Computed values

formula; case; functional; remark; log10 of the forward rate per vacant site (s⁻¹) from the gas at a reactant partial pressure of 1 Torr and 25 °C; log10 of the forward rate per vacant site (s⁻¹) from the gas at a reactant partial pressure of 1 Torr and 250 °C; log10 of the forward rate per vacant site (s⁻¹) from the gas at a reactant partial pressure of 1 Torr and 600 °C
dimerized Si0.5Ge0.5(100)-(2×1) with all dimer atoms singly capped by hydrogen; etch step (*Ge)(*GeH)(*Si)Si(OH) + H2O(g) → (*GeH)(*Si)Si(OH)2 + *GeH (H2O breaking the Si-Ge back bond), reacting Si initially bonded to O (1.66 Å), Si (2.36 Å), Ge (2.40 Å) and Ge (2.47 Å), breaking the 2.40 Å bond, cell area 1.22 nm²; transition-state theory on RPBE//r²SCAN+rVV10; "r2SCAN+rVV10 missed its lab check on barriers; one random arrangement of the alloy"; -22.9; -12.4; -6.7